Computed values

amorphous oxide with a metal composition of In:Ga:Zn = 2:1:1, Zn atom (neighbours O at 1.96, 2.02, 2.03 and 2.29 Å; H at 1.84 Å; nearest metal Ga at 2.88 Å; 1.77 Å from the defect) at an O vacancy holding one H (charge +1; as H on metal; the missing O was bonded to 1 In, 2 Ga and 1 Zn; nearest metals Ga at 1.8 Å, Zn at 1.8 Å, In at 2.2 Å, Ga at 2.9 Å and In at 3.7 Å) by r²SCAN (remark: such values missed their lab check; a learned potential made the glass) -> ⁶⁷Zn quadrupolar coupling constant C_Q 21.3 MHz, quadrupolar asymmetry 0.65